Calculated properties

CaRuO4 (I41), neutral O vacancy, 24-atom cell, from the pure elements; PBEsol; formation energy: 2.32 eV